Computed values

Calculations on PbGa2O4 (space group No. 40) with r2SCAN yield a density of 6.43 g cm⁻³, an energy relative to the most stable decomposition products of 1 meV atom⁻¹ and an atomization energy per atom of 4.68 eV per atom.
Calculations on Ni6GeP2 (space group No. 190) with LDA yield a density of 8.36 g cm⁻³, an energy relative to the most stable decomposition products of 10 meV atom⁻¹ and a Fermi-level density of states of 0.51 per eV per atom.
Calculations on CsSc2OTe2 (space group No. 123) with r2SCAN yield a largest local moment of 0.12 μ_B, a magnetisation μ_0M of 0.00 T, a magnitude of the spin polarization at the Fermi level of 0.00 % and a FM stabilisation energy against the most favourable competing order of -7 meV per magnetic atom.
With r2SCAN+rVV10, we obtain for BaAg2SiSe4 (space group Ama2) a cell volume per atom of 27 A^3/atom.
Calculations on inverse perovskite lithium barium hydride with r2SCAN yield a shear elastic modulus of 41 GPa and an E-modulus of 91 GPa.
With r2SCAN, we obtain for the (103) face of Fe2Rh3Pd (space group No. 123) a surface energy of 2.0 J/m^2.
Calculations on Nb2Mo3O14 (space group No. 8) (NM calculation) with r2SCAN+rVV10 yield a density of 4.61 g cm⁻³ and an atomization energy per atom of 6.13 eV per atom.
Calculations on the (1-10) face of (SF6)(F2) (space group No. 2) with r2SCAN+rVV10 yield a surface energy of 0.1 J/m^2.
Calculations on Cr2ZrTe4 (space group No. 164) with r2SCAN+rVV10 yield a shear elastic modulus of 25 GPa and an E-modulus of 62 GPa.
With r2SCAN+rVV10, we obtain for TlO(OH) (space group No. 31) a cell volume per atom of 11 A^3/atom.
With r2SCAN, we obtain for the (121) face of Fe3B4 (space group No. 71) (slab: large) a H adsorption energy (r2SCAN) of -0.56 eV.
Calculations on Ti2Co3Si (space group No. 194) with PBEsol yield a formation enthalpy of -0.7 eV per atom.
With r2SCAN+rVV10, we obtain for Be3SiO (space group No. 15) a cell volume per atom of 11 A^3/atom.
With r2SCAN, we obtain for the (0001) face of Al3Si2C2N3 (space group No. 160) (remark: may be polar) a surface energy of 3.6 J/m^2.
With r2SCAN, we obtain for the (010) face of beryllium diboride (BeB2) (space group No. 63) an E_vac − E_F of 3.9 eV.
With r2SCAN, we obtain for Co2Au3Al3 (space group No. 123) a density of 11.64 g cm⁻³, an energy relative to the most stable decomposition products of 27 meV atom⁻¹, an atomization energy per atom of 4.18 eV per atom and a Fermi-level density of states of 0.28 per eV per atom.
With r2SCAN+rVV10, we obtain for Cs3RbLi3Te3 (space group No. 129) a density of 3.72 g cm⁻³, an energy relative to the most stable decomposition products of 38 meV atom⁻¹, an atomization energy per atom of 2.66 eV per atom and a Fermi-level density of states of 0.12 per eV per atom.
With r2SCAN+U, we obtain for Tl2WO6 (space group No. 13) a shear elastic modulus of 35 GPa and an E-modulus of 93 GPa.
With r2SCAN, we obtain for the (10-12) face of ScMo3 (space group No. 156) a surface energy of 2.5 J/m^2.
As measured, Ir (Fm-3m) has a cohesive energy of 6.9 eV per atom (from enthalpy values). As measured, Ir (fcc, Fm-3m) has a density of 22.42 g/cm³ (293 K). Calculations on iridium (Ir) (NM calculation) with r2SCAN yield a density of 22.47 g cm⁻³, an atomization energy per atom of 7.12 eV per atom and a Fermi-level density of states of 0.873 per eV per atom.
With r2SCAN, we obtain for Ba2Ac5As3S4 (space group No. 139) a cell volume per atom of 32 A^3/atom.
With r2SCAN, we obtain for Nb2O3 (space group R-3) a compression modulus of 155 GPa.
Calculations on MgZr2Cu2 (space group P4/mbm) with PBEsol yield a compression modulus of 109 GPa.
Calculations on the (0001) face of Be5Se3F10 (space group No. 148) with r2SCAN yield a surface energy of 0.4 J/m^2.
Calculations on MgZn2-type YRu2 with r2SCAN yield a magnitude of the spin polarization at the Fermi level of 11 %.
With r2SCAN+rVV10, we obtain for WAsPSe2 (space group No. 156) a compression modulus of 40 GPa.
With r2SCAN, we obtain for the (20-21) surface of Mo2GaN (space group P63/mmc) (remark: perhaps lowered by a distortion) a surface energy of 1.5 J/m^2.
With HSE06, we obtain for Cd2Zn2PSe2Br (space group P1) a theoretical direct band gap of 2.07 eV and a theoretical band gap with SOC of 2.00 eV.
Calculations on NaMg2Hf2Zr (space group No. 187) with r2SCAN+rVV10 yield a theoretical VBM–CBM gap of 0.0 eV.
With r2SCAN, we obtain for the (11-20) face of Dy31SbO48 (space group No. 146) a surface energy of 1.3 J/m^2.
With r2SCAN, we obtain for Ba2PtO2 (space group No. 139) a density of 8.20 g cm⁻³, an energy relative to the most stable decomposition products of 29 meV atom⁻¹ and an atomization energy per atom of 5.27 eV per atom.
Calculations on NiNb2O6 (space group Pbcn) with r2SCAN yield a compression modulus of 167 GPa.